Compound	Space group	Case	Theory	Result
trinickel silicide	Pm-3m	-	r2SCAN	compression modulus 241 GPa
scheelite-type scandium orthovanadate	-	wavelength: 589	HSE06	HSE06 refractive index at 589 nm 2.33; birefringence Δn (λ = 589 nm, HSE06 bands) 0.188
Co3Pd9Te8	C2	-	r2SCAN	shear modulus 30 GPa; Young's modulus 80 GPa
ZrGeO4	I41/a	(114) surface	r2SCAN	surface energy 1.32 J m-2